Calculated properties

Zr2CoNi [Fm-3m]; r²SCAN; ⟨γ⟩_Wulff 1.78 J m⁻²; equilibrium morphology flatness 1; elongation ratio of the Wulff shape 1; degree of sphericity of the equilibrium crystal habit 0.94; formation energy ΔEf for a 5 nm crystallite -0.067 eV per atom